Formula; Symmetry; Case; Functional; Remark; Result
A15 trivanadium silicide; -; Mo_Si center, 1 of 8 replaced; rMS-RPBEl; -; average DOS within approximately ±0.4 eV of the Fermi level 1.086 states/eV per atom
MgRh₄Se₈; F4̄3m; -; PET-MAD-S 1.6 (machine-learned potential); -; "G_VRH 13.59 GPa; polycrystalline Young's modulus (Hill) 37.25 GPa; elastic stiffness coefficient c11 61.50 GPa; elastic stiffness coefficient c12 40.85 GPa; elastic stiffness coefficient c44 16.34 GPa; Voigt-Reuss-Hill Poisson ratio ν_VRH 0.370"
SrTiNiAs₂; I4̄m2; -; GGA-PBEsol; -; theoretical band gap 0.00 eV
Sr₄Fe₃IrSi₄; P4̄m2; V_Si⁰ center (next to 4 Fe), 24-atom simulation cell; GGA-PBEsol; doubtful; total spin moment ms of the cell 4.421 Bohr magnetons
radium oxide; -; (112̄0)-oriented film, around 12 angstroms thick, outermost radium swapped out for barium; HSEsol+SOC; -; electron affinity (EA) 0.56 eV
TiHfZrTaSe8; P2/m; -; r²SCAN+D3(BJ); -; incompressibility 37 GPa
HfAlC₂; P4/mmm; (110) surface plane, 9.0 Å thick film; HSE06; -; theoretical band gap 0.00 eV
K₂H₂AlOF₅; Cmcm; -; HSE06; -; "theoretical largest spacing between adjacent energy levels near the Fermi level 8.064 eV; theoretical energy gap between occupied and unoccupied states 8.064 eV"
Al₅GaP₂As₄; C2; -; r²SCAN; -; "isotropic aggregate VS 3.082 km/s; ΘD (elastic) 393.9 K"
Mo₅Se₈Te₂; -; two-dimensional (2D) nanosheet; r²SCAN; -; "a-axis lattice constant 3.366 Å; length of lattice vector b 29.09 Å; out-of-plane distance between the outermost atoms 3.837 Å"
MgZnO2; P-421m; neutral Zn-on-Mg antisite (site 2 of 2), 32-atom cell; HSE06; -; "mean radial shift ⟨Δr⟩ of the defect's first neighbours (negative if inward) 0.016 Å; maximum displacement of a host atom from its unrelaxed position 0.017 Å"
Sr₂Zn₇Al; P4̄m2; -; HISS; -; average DOS within approximately ±0.4 eV of the Fermi level 0.379 states/eV per atom